{"formula": "a-SiO2 surface, OH coverage 4.1 nm⁻²", "case": "etch step (*O)2SiF2 + HF(g) → (*O)SiF3 + *OH (HF breaking the Si-O back bond, with a neighbouring group of the surface as the proton's relay), initial first coordination shell of one Si: F at 1.58, 1.58 Å and O at 1.59, 1.61 Å, in-plane cell area 1.45 nm²", "xc": "RPBE//r²SCAN+rVV10", "remark": "r2SCAN+rVV10 missed its lab check on barriers; one patch of a glass that a learned potential made; one site of one small amorphous model; the surface is metastable, as it has a lower form", "reverse barrier [eV]": 2.13}
{"formula": "B1 MgO", "case": "Mg-site Zn (ZnMg), charge +1, spin 1/2, about D2h symmetry, nucleus: O with 1 Zn at 2.07 Å and 5 Mg at 2.11 to 2.16 Å, 2.9 Å from the atom with the most spin, mean of 2 alike", "xc": "r²SCAN on HSE06 geometries", "remark": "in a test radical the isotropic part was over 25% off the all-electron value", "isotropic part of the ¹⁷O hyperfine tensor [MHz]": -14.6, "¹⁷O dipolar hyperfine coupling T (A∥ = a_iso + 2T) [MHz]": -16.6}
{"formula": "Ga-Zn-O in the amorphous phase (Ga:Zn at. ratio 5:1)", "case": "Ga atom (bonded to 5 O; 3.55 Å from the defect) at an O vacancy (charge +2; the missing O was bonded to 3 Ga; nearest metals Ga at 1.8 Å, Ga at 2.0 Å, Ga at 2.4 Å, Ga at 3.2 Å and Ga at 3.2 Å)", "xc": "HSE06 on r²SCAN geometries", "remark": "such values missed their lab check; a learned potential made the glass; the sign means little, as η is near 1", "gallium-71 quadrupolar coupling C_Q [MHz]": -16.5}
{"formula": "wurtzite GaN", "sg": "P63mc", "case": "Ag on Ga's site, charge +1, spin 3/2, about C3v symmetry, nucleus: Ga with 4 N at 1.94 to 1.95 Å, 3.23 Å from the atom with the most spin, mean of 3 alike", "xc": "r²SCAN on HSE06 geometries", "remark": "the isotropic part lacks core polarization; in a test radical the isotropic part was over 25% off the all-electron value", "⁶⁹Ga isotropic hyperfine coupling [MHz]": -23.5, "⁶⁹Ga anisotropic hyperfine parameter b (A∥ = a + 2b) [MHz]": 0.67}
{"formula": "4H-SiC(1-100) with an overlayer of SiO2", "case": "added C atom (bonded to 3 C at 1.48 to 1.56 Å; 1.0 Å into the 4H-SiC from the interface) at interstitial C (charge -1; spin moment 1 μB; 0.9 Å into the 4H-SiC from the interface) in a stack", "xc": "r²SCAN ΔSCF on HSE06 geometries", "remark": "atoms' shifts narrowly missed their lab check; one small model of the interface; the mean of any spin-split line; includes a wider rearrangement of the stack; atoms move off their sites; includes a move of the unpaired electrons, which photoemission may not show", "C 1s CLS vs. the mean BE inside defect-free 4H-SiC [eV]": 0.73}
{"formula": "amorphous In-Ga-Zn oxide (In:Ga:Zn = 4:1:1)", "case": "O atom (bonded to 1 In, 1 Ga and 1 Zn at 1.86 to 2.07 Å), defect-free, quenched sample 7", "xc": "r²SCAN with semicore states", "remark": "such values missed their lab check; a learned potential made the glass", "¹⁷O C_Q [MHz]": 4.89}
{"formula": "elementary step SiH2Cl2* → SiHCl2* + H* on the Ni/Si-terminated NiSi(111) surface precovered by 0.6 iPr-dad nm⁻²", "case": "1.54 nm² cell, iPr-dad: 1,4-diisopropyl-1,4-diazabutadiene", "xc": "optB88-vdW//rev-vdW-DF2", "remark": "not checked against measurements", "energy of reaction with all species adsorbed separately [eV]": -1.35}
{"formula": "amorphous phase of WO3", "case": "reaction W-O + H2 → W-H + H-O of one molecule with one W-O bond, representative scissile bond of 2.02 Å, attacked W center 5-fold coordinated by O, departing O 2-fold by W with a bond angle of 170°", "xc": "r²SCAN+rVV10", "remark": "this method missed its lab check on reaction energies; a learned potential made the glass; other bonds change too; its cells are open ones, with large voids; the search is unsure in glasses with a metal; reducing the cations instead may be far more favourable; the attacked bond doesn't fully break", "reaction free energy (25 °C, 1 bar of each gas) [eV]": 1.12, "reaction free energy (400 °C, 1 bar of each gas) [eV]": 1.61, "reaction free energy (900 °C, 1 bar of each gas) [eV]": 2.27}